amorphous In-Zn-O with In:Zn = 2:1, O atom (bonded to 2 In and 2 Zn; to 3 In and 1 Zn without the defect; 3.22 Å from the defect) at interstitial H (charge -1; as a hydroxyl; nearest metals Zn at 2.5 Å, In at 2.6 Å, In at 2.6 Å, Zn at 2.7 Å and In at 2.9 Å)
functional: r2SCAN meta-GGA
remark: not checked against measurements; a learned potential made the glass; it may ionize in a larger cell; metals trap two of the electrons, and in HSE06 such forms are almost never as stable as charge +1; includes a lasting rearrangement of the glass; without the cell's charged background, about 0.2 eV higher per unit of positive charge; with the core hole its sign may differ
initial-state oxygen 1s core-electron binding energy minus its mean value in the film without defects: 0.18 eV
initial-state contribution to the O 1s binding energy shift, referenced to the same atom with no defect present: 0.17 eV

non-crystalline In–Ga–Zn oxide with [In]:[Ga]:[Zn] = 4:2:3, O atom (bonded to 3 In; 3.57 Å from the defect) at an O vacancy with one H 3.5 Å away (charge -1; as H on metal; the missing O was bonded to 3 In and 1 Zn; the metals nearest to the vacant site are In at 1.9 Å, In at 2.2 Å, In at 2.2 Å, In at 2.4 Å and Zn at 2.9 Å)
functional: r2SCAN meta-GGA
remark: not checked against measurements; a learned potential made the glass; it may ionize in a larger cell; metals trap two of the electrons, and in HSE06 such forms are almost never as stable as charge +1; without the cell's charged background, about 0.2 eV higher per unit of positive charge; with the core hole its sign may differ
initial-state oxygen 1s core-electron binding energy minus its mean value in the film without defects: -0.61 eV
initial-state contribution to the O 1s binding energy shift, referenced to the same atom with no defect present: -0.44 eV

amorphous In-Ga-O with In:Ga = 1:2, O atom (bonded to 1 In and 2 Ga; 3.02 Å from the defect) at an O vacancy (charge 0; the missing O was bonded to 1 In and 3 Ga; nearest metals Ga at 1.6 Å, Ga at 1.7 Å, Ga at 2.3 Å, In at 2.7 Å and Ga at 3.2 Å)
functional: r2SCAN meta-GGA
remark: not checked against measurements; a learned potential made the glass; with the core hole its sign may differ
initial-state oxygen 1s core-electron binding energy minus its mean value in the film without defects: -0.21 eV
initial-state contribution to the O 1s binding energy shift, referenced to the same atom with no defect present: -0.27 eV

non-crystalline In–Ga–Zn oxide with [In]:[Ga]:[Zn] = 1:1:4, O atom (bonded to 1 Ga and 3 Zn; 3.46 Å from the defect) at an O vacancy with one H 4.2 Å away (charge -1; as H on metal; the missing O was bonded to 4 Zn; the metals nearest to the vacant site are Zn at 1.5 Å, Zn at 1.7 Å, In at 2.1 Å, Zn at 2.7 Å and Zn at 3.3 Å)
functional: r2SCAN meta-GGA
remark: not checked against measurements; a learned potential made the glass; it may ionize in a larger cell; metals trap two of the electrons, and in HSE06 such forms are almost never as stable as charge +1; without the cell's charged background, about 0.2 eV higher per unit of positive charge; with the core hole its sign may differ
initial-state oxygen 1s core-electron binding energy minus its mean value in the film without defects: 0.56 eV
initial-state contribution to the O 1s binding energy shift, referenced to the same atom with no defect present: -0.16 eV

non-crystalline In–Ga–Zn oxide with [In]:[Ga]:[Zn] = 2:3:1, O atom (bonded to 3 Ga; 3.09 Å from the defect) at an O vacancy (charge 0; the missing O was bonded to 1 In and 2 Ga; nearest metals Ga at 1.6 Å, Ga at 1.6 Å, In at 2.3 Å, Ga at 3.5 Å and Ga at 3.8 Å)
functional: r2SCAN meta-GGA
remark: not checked against measurements; a learned potential made the glass; with the core hole its sign may differ
initial-state oxygen 1s core-electron binding energy minus its mean value in the film without defects: -0.12 eV
initial-state contribution to the O 1s binding energy shift, referenced to the same atom with no defect present: -0.10 eV

non-crystalline In–Ga–Zn oxide with [In]:[Ga]:[Zn] = 1:3:6, O atom (bonded to 1 In and 2 Zn; to 1 In, 1 Ga and 2 Zn without the defect; 3.18 Å from the defect) at interstitial H (charge -1; as H on metal; nearest metals Zn at 1.6 Å, Zn at 1.8 Å, Zn at 2.6 Å, Ga at 2.9 Å and Ga at 3.4 Å)
functional: r2SCAN meta-GGA
remark: not checked against measurements; a learned potential made the glass; usually not the lowest form at this charge; includes a lasting rearrangement of the glass; without the cell's charged background, about 0.2 eV higher per unit of positive charge; with the core hole its sign may differ
initial-state oxygen 1s core-electron binding energy minus its mean value in the film without defects: -0.39 eV
initial-state contribution to the O 1s binding energy shift, referenced to the same atom with no defect present: 0.03 eV

amorphous In-Ga-Zn oxide (In:Ga:Zn = 10:1:1), O atom (bonded to 4 In; to 3 In without the defect; 3.80 Å from the defect) at an O vacancy with one H 2.1 Å away (charge -1; as H on metal; the missing O was bonded to 3 In and 1 Zn; the metals nearest to the vacant site are In at 1.6 Å, In at 1.8 Å, Zn at 2.4 Å, In at 2.8 Å and In at 3.5 Å)
functional: r2SCAN meta-GGA
remark: not checked against measurements; a learned potential made the glass; it may ionize in a larger cell; metals trap two of the electrons, and in HSE06 such forms are almost never as stable as charge +1; without the cell's charged background, about 0.2 eV higher per unit of positive charge; with the core hole its sign may differ
initial-state oxygen 1s core-electron binding energy minus its mean value in the film without defects: 0.26 eV
initial-state contribution to the O 1s binding energy shift, referenced to the same atom with no defect present: 0.26 eV

amorphous In-Ga-Zn oxide (In:Ga:Zn = 3:1:2), O atom (bonded to 3 In and 1 Zn; 3.54 Å from the defect) at interstitial H (charge +1; as a hydroxyl; nearest metals In at 2.5 Å, Ga at 2.5 Å, In at 2.6 Å, In at 2.7 Å and Zn at 2.8 Å)
functional: r2SCAN meta-GGA
remark: not checked against measurements; a learned potential made the glass; without the cell's charged background, about 0.2 eV higher per unit of positive charge; with the core hole its sign may differ
initial-state oxygen 1s core-electron binding energy minus its mean value in the film without defects: 0.21 eV
initial-state contribution to the O 1s binding energy shift, referenced to the same atom with no defect present: 0.00 eV

amorphous In-Ga-Zn oxide (In:Ga:Zn = 2:1:2), O atom (bonded to 1 In and 2 Ga; 3.69 Å from the defect) at interstitial H (charge +1; as a hydroxyl; nearest metals In at 2.6 Å, In at 2.7 Å, Ga at 2.7 Å, In at 2.8 Å and In at 3.0 Å)
functional: r2SCAN meta-GGA
remark: not checked against measurements; a learned potential made the glass; without the cell's charged background, about 0.2 eV higher per unit of positive charge; with the core hole its sign may differ
initial-state oxygen 1s core-electron binding energy minus its mean value in the film without defects: 0.13 eV
initial-state contribution to the O 1s binding energy shift, referenced to the same atom with no defect present: -0.10 eV

a-InGaZnO4 model prepared by cooling at 3 K/ps, O atom (bonded to 2 Ga and 2 Zn; 3.10 Å from the defect) at an O vacancy (charge 0; the missing O was bonded to 2 In and 1 Ga; nearest metals In at 1.4 Å, In at 2.3 Å, Ga at 2.4 Å, In at 3.1 Å and Zn at 3.2 Å)
functional: r2SCAN meta-GGA
remark: not checked against measurements; a learned potential made the glass; with the core hole its sign may differ
initial-state oxygen 1s core-electron binding energy minus its mean value in the film without defects: 0.47 eV
initial-state contribution to the O 1s binding energy shift, referenced to the same atom with no defect present: 0.35 eV

non-crystalline In–Ga–Zn oxide with [In]:[Ga]:[Zn] = 1:4:1, O atom (bonded to 1 In and 2 Ga; 3.27 Å from the defect) at interstitial H (charge +1; as a hydroxyl; nearest metals Ga at 2.5 Å, Ga at 2.6 Å, Ga at 2.6 Å, Ga at 3.1 Å and Ga at 3.2 Å)
functional: r2SCAN meta-GGA
remark: not checked against measurements; a learned potential made the glass; without the cell's charged background, about 0.2 eV higher per unit of positive charge; with the core hole its sign may differ
initial-state oxygen 1s core-electron binding energy minus its mean value in the film without defects: -0.10 eV
initial-state contribution to the O 1s binding energy shift, referenced to the same atom with no defect present: 0.10 eV

amorphous In-Zn-O with In:Zn = 1:3, O atom (bonded to 5 Zn; 2.94 Å from the defect) at interstitial H (charge -1; as H on metal; nearest metals Zn at 1.6 Å, In at 1.9 Å, Zn at 2.7 Å, Zn at 3.0 Å and Zn at 3.1 Å)
functional: r2SCAN meta-GGA
remark: not checked against measurements; a learned potential made the glass; usually not the lowest form at this charge; without the cell's charged background, about 0.2 eV higher per unit of positive charge; with the core hole its sign may differ
initial-state oxygen 1s core-electron binding energy minus its mean value in the film without defects: -0.31 eV
initial-state contribution to the O 1s binding energy shift, referenced to the same atom with no defect present: -0.08 eV

Ga2O3 in the amorphous phase, O atom (bonded to 3 Ga; 2.58 Å from the defect) at an O vacancy holding two H (charge 0; as two H on metals; the missing O was bonded to 3 Ga; nearest metals Ga at 1.6 Å, Ga at 2.0 Å, Ga at 2.1 Å, Ga at 3.0 Å and Ga at 3.6 Å)
functional: r2SCAN meta-GGA
remark: not checked against measurements; a learned potential made the glass; with the core hole its sign may differ
initial-state oxygen 1s core-electron binding energy minus its mean value in the film without defects: 0.08 eV
initial-state contribution to the O 1s binding energy shift, referenced to the same atom with no defect present: 0.03 eV

amorphous Ga-Zn-O with Ga:Zn = 1:2, O atom (bonded to 4 Zn; 3.22 Å from the defect) at an O vacancy holding one H (charge +1; as H on metal; the missing O was bonded to 1 Ga and 3 Zn; nearest metals Zn at 1.8 Å, Zn at 1.9 Å, Zn at 2.8 Å, Ga at 3.0 Å and Zn at 3.2 Å)
functional: r2SCAN meta-GGA
remark: not checked against measurements; a learned potential made the glass; includes a lasting rearrangement of the glass; without the cell's charged background, about 0.2 eV higher per unit of positive charge; with the core hole its sign may differ
initial-state oxygen 1s core-electron binding energy minus its mean value in the film without defects: -0.14 eV
initial-state contribution to the O 1s binding energy shift, referenced to the same atom with no defect present: -0.01 eV

amorphous In-Ga-O with In:Ga = 3:1, O atom (bonded to 4 In; 3.89 Å from the defect) at an O vacancy (charge +2; the missing O was bonded to 3 In and 1 Ga; nearest metals In at 2.2 Å, Ga at 2.2 Å, In at 2.3 Å, In at 2.5 Å and In at 3.3 Å)
functional: r2SCAN meta-GGA
remark: not checked against measurements; a learned potential made the glass; the structure isn't a minimum in HSE06; without the cell's charged background, about 0.2 eV higher per unit of positive charge; with the core hole its sign may differ
initial-state oxygen 1s core-electron binding energy minus its mean value in the film without defects: 0.21 eV
initial-state contribution to the O 1s binding energy shift, referenced to the same atom with no defect present: 0.30 eV

amorphous Ga-Zn-O with Ga:Zn = 2:1, O atom (bonded to 2 Ga and 1 Zn; 3.11 Å from the defect) at an O vacancy with one H 4.1 Å away (charge -1; as H on metal; the missing O was bonded to 2 Ga and 1 Zn; the metals nearest to the vacant site are Zn at 1.3 Å, Ga at 1.4 Å, Ga at 2.5 Å, Ga at 3.3 Å and Ga at 3.7 Å)
functional: r2SCAN meta-GGA
remark: not checked against measurements; a learned potential made the glass; metals trap two of the electrons; includes a lasting rearrangement of the glass; without the cell's charged background, about 0.2 eV higher per unit of positive charge; with the core hole its sign may differ
initial-state oxygen 1s core-electron binding energy minus its mean value in the film without defects: -0.05 eV
initial-state contribution to the O 1s binding energy shift, referenced to the same atom with no defect present: -0.30 eV

non-crystalline In–Ga–Zn oxide with [In]:[Ga]:[Zn] = 1:2:1, O atom (of a hydroxyl; neighbours Ga at 2.03 Å (which has 5 O), Zn at 2.04 Å (4 O), In at 2.16 Å (6 O); H at 0.994 Å; 0.99 Å from the defect) at interstitial H (charge +1; as a hydroxyl; nearest metals Zn at 2.4 Å, Ga at 2.5 Å, In at 2.7 Å, Zn at 2.8 Å and Zn at 2.9 Å)
functional: r2SCAN meta-GGA
remark: not checked against measurements; a learned potential made the glass; without the cell's charged background, about 0.2 eV higher per unit of positive charge; with the core hole its sign may differ
initial-state oxygen 1s core-electron binding energy minus its mean value in the film without defects: 1.14 eV
initial-state contribution to the O 1s binding energy shift, referenced to the same atom with no defect present: 1.01 eV

amorphous In-Ga-O with In:Ga = 1:5, O atom (bonded to 3 Ga; 4.00 Å from the defect) at an O vacancy (charge 0; the missing O was bonded to 1 In and 2 Ga; nearest metals Ga at 1.6 Å, Ga at 2.1 Å, In at 2.2 Å, Ga at 3.0 Å and Ga at 3.3 Å)
functional: r2SCAN meta-GGA
remark: not checked against measurements; a learned potential made the glass; with the core hole its sign may differ
initial-state oxygen 1s core-electron binding energy minus its mean value in the film without defects: 0.37 eV
initial-state contribution to the O 1s binding energy shift, referenced to the same atom with no defect present: 0.13 eV

amorphous Ga-Zn oxide (Ga:Zn = 5:1), O atom (bonded to 2 Ga and 1 Zn; 2.94 Å from the defect) at an O vacancy holding one H (charge -1; as H on metal; the missing O was bonded to 3 Ga; nearest metals Ga at 1.8 Å, Ga at 1.8 Å, Ga at 1.9 Å, Zn at 3.6 Å and Ga at 3.6 Å)
functional: r2SCAN meta-GGA
remark: not checked against measurements; a learned potential made the glass; metals trap two of the electrons; without the cell's charged background, about 0.2 eV higher per unit of positive charge; with the core hole its sign may differ
initial-state oxygen 1s core-electron binding energy minus its mean value in the film without defects: -0.76 eV
initial-state contribution to the O 1s binding energy shift, referenced to the same atom with no defect present: -0.27 eV

non-crystalline In–Ga–Zn oxide with [In]:[Ga]:[Zn] = 2:1:3, O atom (bonded to 2 In and 2 Zn; 3.10 Å from the defect) at an O vacancy holding one H (charge +1; as H on metal; the missing O was bonded to 1 Ga and 3 Zn; nearest metals Zn at 1.8 Å, Zn at 2.0 Å, Zn at 2.3 Å, Ga at 2.9 Å and Zn at 3.4 Å)
functional: r2SCAN meta-GGA
remark: not checked against measurements; a learned potential made the glass; without the cell's charged background, about 0.2 eV higher per unit of positive charge; with the core hole its sign may differ
initial-state oxygen 1s core-electron binding energy minus its mean value in the film without defects: -0.31 eV
initial-state contribution to the O 1s binding energy shift, referenced to the same atom with no defect present: -0.07 eV

amorphous In-Zn oxide (In:Zn = 1:1), O atom (bonded to 2 In and 2 Zn; 3.74 Å from the defect) at interstitial H (charge +1; as a hydroxyl; nearest metals Zn at 2.5 Å, Zn at 2.5 Å, Zn at 2.5 Å, In at 2.7 Å and In at 2.8 Å)
functional: r2SCAN meta-GGA
remark: not checked against measurements; a learned potential made the glass; includes a lasting rearrangement of the glass; without the cell's charged background, about 0.2 eV higher per unit of positive charge; with the core hole its sign may differ
initial-state oxygen 1s core-electron binding energy minus its mean value in the film without defects: 0.08 eV
initial-state contribution to the O 1s binding energy shift, referenced to the same atom with no defect present: 0.21 eV

non-crystalline In–Ga–Zn oxide with [In]:[Ga]:[Zn] = 3:2:1, O atom (neighbours Ga at 1.84 Å (which has 4 O), Ga at 1.92 Å (5 O), In at 2.08 Å (6 O)), melt-quench model no. 3, without defects
functional: r2SCAN meta-GGA
remark: not checked against measurements; a learned potential made the glass
initial-state oxygen 1s core-electron binding energy minus its mean value in the film without defects: -0.41 eV

amorphous In-Zn-O with In:Zn = 1:2, O atom (bonded to 1 In and 3 Zn; 3.46 Å from the defect) at an O vacancy (charge 0; the missing O was bonded to 2 In and 2 Zn; nearest metals Zn at 1.5 Å, Zn at 1.6 Å, In at 2.3 Å, In at 2.6 Å and Zn at 2.9 Å)
functional: r2SCAN meta-GGA
remark: not checked against measurements; a learned potential made the glass; with the core hole its sign may differ
initial-state oxygen 1s core-electron binding energy minus its mean value in the film without defects: 0.10 eV
initial-state contribution to the O 1s binding energy shift, referenced to the same atom with no defect present: -0.09 eV

amorphous In-Ga-O with In:Ga = 1:1, O atom (bonded to 3 In and 1 Ga; 3.37 Å from the defect) at interstitial H (charge +1; as a hydroxyl; nearest metals In at 2.5 Å, Ga at 2.7 Å, In at 2.7 Å, In at 2.8 Å and Ga at 2.9 Å)
functional: r2SCAN meta-GGA
remark: not checked against measurements; a learned potential made the glass; without the cell's charged background, about 0.2 eV higher per unit of positive charge; with the core hole its sign may differ
initial-state oxygen 1s core-electron binding energy minus its mean value in the film without defects: -0.07 eV
initial-state contribution to the O 1s binding energy shift, referenced to the same atom with no defect present: 0.05 eV